DFT results

r²SCAN gives Ti4CuC2S (P-6m2, hexagonal) a heat of formation of -0.93 eV per atom. r²SCAN gives ErPtAl (Pnma, orthorhombic) a heat of formation of -1.28 eV per atom. r2SCAN+rVV10 gives RbHoSnBr6 (P312) a heat of formation of -1.66 eV per atom. r²SCAN predicts that Sr6IrZn2 (P21/c) has a heat of formation of -0.14 eV per atom. r²SCAN gives FePt9Ga2 (P4/mmm, tetragonal) a heat of formation of -0.41 eV per atom. r2SCAN+rVV10 gives BaLaAuTe2S (Cmcm, orthorhombic) a heat of formation of -1.64 eV per atom. r²SCAN predicts that LaAu3Sb2 (P-1, triclinic) has a heat of formation of -0.53 eV per atom. r²SCAN predicts that Ca2MgTaO6 (P21/c) has a heat of formation of -3.00 eV per atom. r²SCAN predicts that Pt3Ga7 (Im-3m, cubic) has a heat of formation of -0.56 eV per atom. r²SCAN predicts that CaSiN2 (Pna21, orthorhombic) has a heat of formation of -1.43 eV per atom. r2SCAN+rVV10 gives Ra3P4 (Fdd2) a heat of formation of -1.04 eV per atom. r2SCAN+rVV10 predicts that Tl2Cu3(AsF6)F6 (R-3m) has a heat of formation of -1.98 eV per atom. r²SCAN predicts that Sr2Zn3Al4Ge (P-4m2, tetragonal) has a heat of formation of -0.32 eV per atom. r²SCAN gives Li3NpHf2S6 (C2/m, monoclinic) a heat of formation of -1.74 eV per atom. r²SCAN predicts that Mg3Zn8Sn (P3m1, trigonal) has a heat of formation of -0.07 eV per atom. r2SCAN+U gives Sr9Cr5O18 (Cmc21, orthorhombic) a heat of formation of -2.81 eV per atom. r2SCAN+U predicts that A-site-ordered perovskite HoCu3Fe4O12 (Im-3, cubic) has a heat of formation of -1.57 eV per atom. r2SCAN+U gives CaFe4(PO4)4 (P1, triclinic) a heat of formation of -2.30 eV per atom. r2SCAN+rVV10 gives FeVTe4 (C2/m) a heat of formation of -0.23 eV per atom. r²SCAN predicts that La2Ni3Ga (Fmmm, orthorhombic) has a heat of formation of -0.37 eV per atom. r²SCAN predicts that Rh3PtIn4 (I4/mmm) has a heat of formation of -0.49 eV per atom. r²SCAN predicts that Mg3Pd12Te (P4/mmm, tetragonal) has a heat of formation of -0.40 eV per atom. r²SCAN gives K2Sr2TeO6 (C2/m, monoclinic) a heat of formation of -2.12 eV per atom. r²SCAN gives Y3AgGa2 (P4/mmm, tetragonal) a heat of formation of -0.54 eV per atom. r²SCAN gives Rb2Li2BaF7 (I4/mmm) a heat of formation of -3.06 eV per atom. r2SCAN+U+rVV10 predicts that MgNiI4 (P2/m, monoclinic) has a heat of formation of -0.74 eV per atom. r²SCAN predicts that Sc8P3S4 (C2/m, monoclinic) has a heat of formation of -1.84 eV per atom. r2SCAN+rVV10 predicts that O (P42/mnm, tetragonal) has a heat of formation of -0.08 eV per atom. r²SCAN gives Pd6Au5Al (Cmmm, orthorhombic) a heat of formation of -0.28 eV per atom. r²SCAN gives La3Cu11 (Immm, orthorhombic) a heat of formation of -0.13 eV per atom. r²SCAN gives ordered Cs1.5Rb0.5MgPb (Pm, monoclinic) a heat of formation of -0.24 eV per atom. r²SCAN predicts that Sc4Ir3 (R-3m, rhombohedral) has a heat of formation of -0.99 eV per atom.